PtRhW in No. 44 by PET-OMat-S (machine-learned potential) -> frequency of the lowest Γ-point optical mode (negative values denote imaginary frequencies) 110.1 cm-1
Ag₃Zr₂ in No. 129 by DFT-PBEsol -> frequency of the lowest Γ-point optical mode (negative values denote imaginary frequencies) 56.40 cm-1
Bi4SeTe5 in C2/m by SevenNet-0 (machine-learned potential) -> frequency of the lowest Γ-point optical mode (negative values denote imaginary frequencies) 14.54 cm-1
MoZr₂N₃ in No. 12 by DFT-PBEsol -> frequency of the lowest Γ-point optical mode (negative values denote imaginary frequencies) 169.8 cm-1
SrAgIn2Sn in I4mm by DFT (r2SCAN) -> frequency of the lowest Γ-point optical mode (negative values denote imaginary frequencies) 48.68 cm-1
GaNiCoHf in No. 216 by PET-OMat-S (machine-learned potential) -> frequency of the lowest Γ-point optical mode (negative values denote imaginary frequencies) 146.2 cm-1
CoMnVSi in No. 216 by PET-OMat-S (machine-learned potential) -> frequency of the lowest Γ-point optical mode (negative values denote imaginary frequencies) 238.5 cm-1
RhBaTeO₆ in No. 149 by DFT-PBEsol -> frequency of the lowest Γ-point optical mode (negative values denote imaginary frequencies) 90.10 cm-1
ZnBeTe₂ in No. 33 by MACE-MPA-0+D3(BJ) (machine-learned potential) -> frequency of the lowest Γ-point optical mode (negative values denote imaginary frequencies) 49.07 cm-1
Ga₃InN₂Sb₂ in No. 8 by DFT-PBEsol -> frequency of the lowest Γ-point optical mode (negative values denote imaginary frequencies) 47.30 cm-1
PdIrNb₂Si₂ in No. 26 by MACE-MPA-0 (machine-learned potential) -> frequency of the lowest Γ-point optical mode (negative values denote imaginary frequencies) 87.64 cm-1
HfFeGe in I4/mmm by SevenNet-0 (machine-learned potential) -> frequency of the lowest Γ-point optical mode (negative values denote imaginary frequencies) 81.74 cm-1
AuRuLa₄ in No. 15 by DFT-PBEsol -> frequency of the lowest Γ-point optical mode (negative values denote imaginary frequencies) 35.78 cm-1
Sn₄Rh in No. 68 by DFT-PBEsol -> frequency of the lowest Γ-point optical mode (negative values denote imaginary frequencies) 53.18 cm-1
AlCuCoRu in No. 216 by DFT-PBEsol -> frequency of the lowest Γ-point optical mode (negative values denote imaginary frequencies) 178.7 cm-1
SnInAg in No. 160 by DFT-PBEsol -> frequency of the lowest Γ-point optical mode (negative values denote imaginary frequencies) 43.87 cm-1
Y₂CS in No. 194 by DFT-PBEsol -> frequency of the lowest Γ-point optical mode (negative values denote imaginary frequencies) 65.51 cm-1
V8Ni in I4/mmm by DFT-PBEsol -> frequency of the lowest Γ-point optical mode (negative values denote imaginary frequencies) 168.3 cm-1
MgSr₈Ba₂ in No. 12 by DFT-PBEsol -> frequency of the lowest Γ-point optical mode (negative values denote imaginary frequencies) 37.71 cm-1
ZnCo₂Y₂ in No. 71 by DFT-PBEsol -> frequency of the lowest Γ-point optical mode (negative values denote imaginary frequencies) 123.6 cm-1
Ga₂Ti₂Y in No. 139 by DFT-PBEsol -> frequency of the lowest Γ-point optical mode (negative values denote imaginary frequencies) 131.8 cm-1
GaInSc₃N₅ in No. 44 by PET-MAD-S 1.6 (machine-learned potential) -> frequency of the lowest Γ-point optical mode (negative values denote imaginary frequencies) -25.02 cm-1
Fe₆YSi₆ in No. 191 by DFT-PBEsol -> frequency of the lowest Γ-point optical mode (negative values denote imaginary frequencies) 137.4 cm-1
BeNaP in No. 129 by DFT-PBEsol -> frequency of the lowest Γ-point optical mode (negative values denote imaginary frequencies) 155.1 cm-1
In₂AuLa₃Mg₃ in No. 189 by PET-OMat-S (machine-learned potential) -> frequency of the lowest Γ-point optical mode (negative values denote imaginary frequencies) 54.39 cm-1
NiRh₃B₂ in No. 12 by DFT-PBEsol -> frequency of the lowest Γ-point optical mode (negative values denote imaginary frequencies) 58.89 cm-1
Ni₂WTiSi₂ in No. 11 by DFT-PBEsol -> frequency of the lowest Γ-point optical mode (negative values denote imaginary frequencies) 106.4 cm-1
SnIn₂Au₆ in No. 12 by DFT-PBEsol -> frequency of the lowest Γ-point optical mode (negative values denote imaginary frequencies) 14.88 cm-1
Co₅Fe₂Ge in No. 55 by MACE-MPA-0 (machine-learned potential) -> frequency of the lowest Γ-point optical mode (negative values denote imaginary frequencies) 45.62 cm-1
GaInNAs in No. 156 by DFT-PBEsol -> frequency of the lowest Γ-point optical mode (negative values denote imaginary frequencies) 67.46 cm-1
SnKH in No. 40 by PET-OMat-S+D3(BJ) (machine-learned potential) -> frequency of the lowest Γ-point optical mode (negative values denote imaginary frequencies) 53.43 cm-1
Al₂ZnAu₈ in No. 2 by PET-OMAD-S (machine-learned potential) -> frequency of the lowest Γ-point optical mode (negative values denote imaginary frequencies) 32.45 cm-1